Calculated properties

We ran r²SCAN on RuS2 (I-4m2) and found that its ΔHf is -0.4 eV/atom. Experiment gives RuS2 (Pa-3) a formation enthalpy of -206 kJ/mol, or -0.7117 eV/atom (298 K).